First-principles data

formula & symmetry & case & method & remark & result \\
\hline
tetragonal YCrPd$_6$ & P4/mmm, No. 123 & - & N12 & not the ground state & electronic density of states near the Fermi level (within about 0.2 eV) 0.955 states/eV per atom; near-E$_F$ spin polarization 45.34 %; largest atomic spin magnetic moment 2.785 μB \\
monoclinic Y$_2$Pt$_6$Al & C2/m, No. 12 & under biaxial strain of -1.5% in the (001) plane & DFT-LDA & - & electronic density of states near the Fermi level (within about 0.2 eV) 0.450 states/eV per atom \\
rhombohedral TaNb$_3$Mo$_3$Al & R3, No. 146 & under biaxial strain of +1.5% in the (11-20) plane & MS-PBEl & - & electronic density of states near the Fermi level (within about 0.2 eV) 0.618 states/eV per atom \\
half-Heusler ErNiSb & F-43m & +1% biaxial strain in the (110) plane & HSE12s & - & electronic density of states near the Fermi level (within about 0.2 eV) 0.028 states/eV per atom; near-E$_F$ spin polarization 17.01 %; largest atomic spin magnetic moment 3.038 μB \\
tetragonal LaCoGe & P4/nmm, No. 129 & - & HSE06 hybrid DFT & - & electronic density of states near the Fermi level (within about 0.2 eV) 0.351 states/eV per atom; near-E$_F$ spin polarization -3.75 %; largest atomic spin magnetic moment 1.827 μB \\
trigonal SnPt$_2$SSe$_5$ & P3m1, No. 156 & under biaxial strain of +2% in the (0001) plane & rev-vdW-DF2 & - & electronic density of states near the Fermi level (within about 0.2 eV) 0.193 states/eV per atom; total energy per atom referenced to zero strain 7.506 meV per atom; mean biaxial stress (tension positive) 2.716 GPa \\
monoclinic HfZrSTeSe$_2$ & Pm, No. 6 & under biaxial strain of -2.25% in the (100) plane & SCAN+rVV10 & - & electronic density of states near the Fermi level (within about 0.2 eV) 0.118 states/eV per atom \\
tetragonal Co$_2$CuIn$_2$ & I4/mmm, No. 139 & uniaxially strained by +2.4% along [100], zero transverse strain & DFT (PBEsol) & - & electronic density of states near the Fermi level (within about 0.2 eV) 0.895 states/eV per atom; near-E$_F$ spin polarization -64.50 %; largest atomic spin magnetic moment 1.522 μB; total energy per atom referenced to zero strain 3.474 meV per atom; uniaxial stress (tension positive) 3.124 GPa \\
orthorhombic Mo$_3$Ga$_4$ & Immm, No. 71 & - & r2SCAN meta-GGA & - & electronic density of states near the Fermi level (within about 0.2 eV) 0.484 states/eV per atom \\
RuPd3Ge4 & Pm & +2% biaxial strain in the (001) plane & r2SCAN meta-GGA & - & electronic density of states near the Fermi level (within about 0.2 eV) 0.378 states/eV per atom; total energy per atom referenced to zero strain 7.902 meV per atom; mean biaxial stress (tension positive) 3.970 GPa \\
hexagonal Cu$_6$InSn & P-6m2, No. 187 & +1.5% (0001) biaxial strain, out-of-plane dimension fixed & optPBE-vdW & - & electronic density of states near the Fermi level (within about 0.2 eV) 0.320 states/eV per atom; total energy per atom referenced to zero strain 3.614 meV per atom; mean biaxial stress (tension positive) 2.736 GPa \\
trigonal Sn$_2$PtTe$_6$ & P-3m1, No. 164 & under biaxial strain of -3.6% in the (10-10) plane & DFT-LDA & - & electronic density of states near the Fermi level (within about 0.2 eV) 0.465 states/eV per atom \\